DFT-r2SCAN run on Ba3 Mo1 N3 (#176), (10-10)-oriented surface finished: work function = 2.3 eV
DFT-PBEsol run on La1 Pd5 (#191) finished: phonon-limited resistivity at 300 K along the best direction = 31.50 μΩ cm, ratio of the highest to the lowest resistivity by direction = 1.35, phonon-limited resistivity at 77 K by Ziman's formula = 8.11 μΩ cm, rise of the phonon-limited resistivity with temperature at 300 K = 0.344 % per K, Drude lifetime of the electrons at 300 K = 8.0 fs, plasma energy in PBEsol = 4.00 eV
DFT-r2SCAN run on Co1 In2 Si2 (#12) finished: magnetic moment = 0.0 μB per atom
BSE on r²SCAN run on In1 O3 Ta1 (#12) finished: linear dichroism of the O K edge = 2.31 Mb, depth of the O K edge's first peak under the conduction band by the Bethe-Salpeter equation = -0.1 eV
r²SCAN with the coupling to phonons run on N8 Sc3 Zr5 (#166) finished: Sommerfeld coefficient γ in r2SCAN = 16.34 mJ/(mol K²)
AMSET without the carriers' screening of phonons (r²SCAN's bands fitted to HSE06's, with spin-orbit coupling) run on Cd3 S1 Te2 (#156) finished: mobility of electrons at 900 K by AMSET = 80 cm²/(V s), peak power factor with electrons at 900 K by AMSET = 4.3 μW/(cm K²), Seebeck coefficient with 10¹⁹ electrons per cm³ at 900 K by AMSET = -198 μV/K, peak figure of merit with electrons at 900 K for an assumed lattice = 0.31, mobility of electrons at 900 K by AMSET along the second-best axis = 78 cm²/(V s), rate at which polar phonons scatter electrons in the pure crystal at 900 K = 121.1 per ps
DD-r²SCANH with spin-orbit coupling run on N5 Ta3 (#63) finished: calculated band gap = 2.3 eV
r²SCANh run on cubic double perovskite Sr2AlTaO6 (remark: without LO-TO splitting) finished: highest zone-center phonon = 881 cm⁻¹
DFT-HSE06 run on Ba1 O6 W2 (#63) finished: volume = 14 Å³ per atom
r²SCAN+U run on La2Cu2MgO6 (I4/mmm) finished: density = 6.51 g/cm³, energy above competing phases = 126 meV/atom
DFT-r2SCAN run on Fe3 Si2 Zr1 (#191), spin-restricted finished: density = 6.85 g/cm³, cohesive energy = 5.09 eV/atom, states at Fermi level = 1.427 per eV per atom
DFT-r2SCAN run on Cs3 O4 Os1 (#139) finished: bulk modulus = 33 GPa
HSE06, on the structure from r²SCAN+rVV10 run on antifluorite Li2Te (#225) finished: electronic permittivity in HSE06 = 4.64
DFT-r2SCAN run on YMoN2 (Pnma), (112) surface finished: surface energy = 1.9 J/m²
Boltzmann equation in r²SCAN+rVV10 run on chalcopyrite BeSnAs2 (#122) finished: ratio of the best direction's lattice thermal conductivity to the worst's at 300 K by the Boltzmann equation in r2SCAN = 1.14, lattice thermal conductivity in its worst direction at 300 K by the Boltzmann equation in r2SCAN = 23.02 W/(m K), mean width of the phonons, as a share of their frequency, in r2SCAN with dispersion forces at 300 K = 0.3 %, mean lattice thermal conductivity at 300 K by the Boltzmann equation in r2SCAN = 25.23 W/(m K)
DFT-r2SCAN run on Ag2 Cd1 Ge1 Te4 (#121), temperature: 300 (remark: without scattering by electrons) finished: lattice thermal conductivity in its best direction at 300 K by the Boltzmann equation in r2SCAN = 1.15 W/(m K), mean lattice thermal conductivity with one isotope of each element at 300 K by the Boltzmann equation in r2SCAN = 1.09 W/(m K), lattice thermal conductivity along a at 300 K by the Boltzmann equation in r2SCAN = 1.15 W/(m K), lattice thermal conductivity along b at 300 K by the Boltzmann equation in r2SCAN = 1.15 W/(m K), lattice thermal conductivity along c at 300 K by the Boltzmann equation in r2SCAN = 0.95 W/(m K)
r²SCAN+rVV10 run on Ag7 S1 Te3 (#160) finished: density = 7.58 g/cm³, energy above competing phases = 52 meV/atom, cohesive energy = 3.01 eV/atom, states at Fermi level = 0.38 per eV per atom
r²SCANh run on BiGaO3 (Pcca) finished: volume = 14 Å³ per atom
phonons at Γ and the response to a field (r²SCAN) run on Al2 Ge1 Te1 (#122) finished: static permittivity, as AMSET was given it = 12.4, polar phonon's effective energy = 35 meV
r²SCAN+rVV10 run on As1 Sb1 Se2 Te1 (#160) finished: density = 5.97 g/cm³, energy above competing phases = 6 meV/atom, cohesive energy = 2.92 eV/atom
DFT-r2SCAN run on Cr1 V2 W1 (#216) finished: bulk modulus = 244 GPa
r²SCAN, averaged at 300 K, over all directions run on Ba1 O9 Te4 (#15) finished: mean hole mass = 2.87 mₑ
r²SCAN+rVV10 run on Sc2AgTl (Fm-3m), (111) surface finished: work function = 3.4 eV
ensemble Monte Carlo (on r²SCAN's valleys corrected by HSE06, with an input set by hand) run on Sr3Ga2P4 (C2/c), bands: hse06, direction: fastest, kelvin: 600, field: 100, length: 50, height: 1.0 (remark: with an input chosen by hand, with couplings borrowed from higher states) finished: maximum drift velocity of electrons at 600 K = 0.626 10⁷ cm/s, field at which electrons reach 90% of their maximum velocity at 600 K = 140 kV/cm, fall of the electrons' velocity between the field of its maximum and twice that field at 600 K = 17 %, drift velocity of electrons at 100 kV/cm and 600 K = 0.47 10⁷ cm/s, mean energy of electrons at 100 kV/cm and 600 K = 0.124 eV, mean velocity of electrons over their first 50 nm at 100 kV/cm and 600 K = 0.46 10⁷ cm/s